Q: What does harmonic transition-state theory on rev-vdW-DF2 give for the reaction Si3H8* → SiH3SiH2* + SiH3* on Si-terminated C54-TiSi2(111) precovered with 5.9 I per nm² (1.36 nm² cell) (remark: this method missed its lab check on clean surfaces' barriers; the layer has a lower arrangement that the search missed; the layer rearranges into a higher form than its reference, and a lower one may exist)?
A: The log10 of the unblocked reaction probability per gas-surface encounter at 300 °C (no blocking by the layer) is -12.7.

Task: estimate the RPBE//rev-vdW-DF2 result for Al(C2H5)3* on Al/Ni-terminated NiAl(110) with 3.0 EtCp/nm² (1.64 nm² surface supercell) (remark: the same calculation in rev-vdW-DF2 missed its lab check on clean surfaces; it may split as it lands; the clean surface's cell may differ in width; it binds differently on the clean surface).
Answer: change in adsorption energy relative to the clean surface (positive = weaker binding) -0.04 eV

Task: estimate the HSE06 hybrid DFT result for the Si–Ti complex (SiHf–TiHf) in monoclinic hafnium oxide (most stable geometry for each charge state) (remark: not checked against measurements).
Answer: change in defect formation energy at -1.5% volumetric strain under hydrostatic deformation, charge state 0 -89 meV, change in defect formation energy at +1.5% volumetric strain under hydrostatic deformation, charge state 0 84 meV, E_form(ε_biax = +2%) − E_form(ε_biax = 0), (001) plane, q = 0 224 meV, ΔEf (q = 0) at -1% strain under uniaxial stress along [100] -4 meV and ΔEf (q = 0) at +1% strain under uniaxial stress along [100] -1 meV

Q: What does r2SCAN with HSE06 band edges give for Ag substituting for In (AgIn) in wurtzite indium nitride (remark: a charge may not be stable; a further charge may be stable; this method missed its lab check)?
A: The most positive thermodynamically stable charge state is 2 e.